{"compound": "orthorhombic V₁₁Co", "space_group": "Immm", "method": "DFT-r2SCAN", "computed band gap [eV]": 0.0}